optB88-vdW//rev-vdW-DF2 predicts that the loss of one H atom from adsorbed H2O to the Mo(110) surface, leaving OH* and H*, at a chlorine precoverage of 5.3 atoms per nm² (1.12 nm² cell) (remark: the same calculation in rev-vdW-DF2 missed its lab check on clean surfaces' barriers) has an activation energy from the adsorbed reactant of 0.82 eV, a reverse barrier referenced to the products adsorbed separately of 1.87 eV and a change in transition-state energy from the clean surface, with both energies relative to the gas of 0.45 eV.

optB88-vdW//rev-vdW-DF2 gives the H2O* → OH* + H* step on the (0001) facet of Ru precovered with 1.3 DMPD per nm² (1.59 nm² cell, dmpd: 2,4-dimethylpentadienyl) (remark: the same calculation in rev-vdW-DF2 missed its lab check on clean surfaces' barriers) an activation energy from the adsorbed reactant of 0.70 eV and a reverse barrier referenced to the products adsorbed separately of 1.13 eV.

r2SCAN+rVV10//rev-vdW-DF2 gives CH3CHCH* → CH2CHCH* + H* on Ir(100) (remark: the same calculation in rev-vdW-DF2 missed its lab check) an activation energy from the adsorbed reactant of 0.43 eV.

RPBE//rev-vdW-DF2 predicts that Al(C2H5)3Cl* → Al(C2H5)3* + Cl*, Al/Cu-terminated θ-CuAl2(101) (remark: only an estimate, as no saddle converged) has an activation energy from the adsorbed reactant of 0.26 eV.

rev-vdW-DF2 gives the ethylcyclopentadienyl-splitting step Al(N(CH3)2)2(EtCp)* → Al(N(CH3)2)2* + (EtCp)* on the Al-terminated Ni2Al3(10-11) surface (remark: this method missed its lab check; an adsorbate's ring lies on the surface, and has nearly left its metal) an activation energy from the adsorbed reactant of 0.52 eV.

r2SCAN+rVV10//rev-vdW-DF2 gives C2H5(ads) → CH3(ads) + CH2(ads) on HfSi(210) (Si termination, cell axes b < c < a) (remark: the same calculation in rev-vdW-DF2 missed its lab check) an activation energy from the adsorbed reactant of 1.36 eV.

r2SCAN+rVV10//rev-vdW-DF2 predicts that SiH3Cl* dissociation into SiH2Cl* and H* on the Si-terminated (112) surface of tetragonal MoSi2 with 8.1 preadsorbed Cl atoms per nm² (1.24 nm² cell) (remark: the same calculation in rev-vdW-DF2 missed its lab check on clean surfaces' barriers; the surface itself rearranges; the layer has a lower arrangement that the search missed; the layer rearranges into a higher form than its reference, and a lower one may exist; may include a further rebuilding of the surface) has an activation energy from the adsorbed reactant of 1.80 eV.

optB88-vdW//rev-vdW-DF2 predicts that the reaction Co(iPr-dad)2* → Co(CH3CH(CH3)NCHCNCH(CH3)CH3)(iPr-dad)* + H* on Si-terminated CoSi2(111) precovered with 4.0 I per nm² (1.49 nm² cell, iPr-dad: 1,4-diisopropyl-1,4-diazabutadiene) (remark: the same calculation in rev-vdW-DF2 missed its lab check on clean surfaces' barriers) has an activation energy from the adsorbed reactant of 1.25 eV, a TS energy vs. gas-phase reactant of -0.42 eV and a change in transition-state energy from the clean surface, with both energies relative to the gas of 0.36 eV.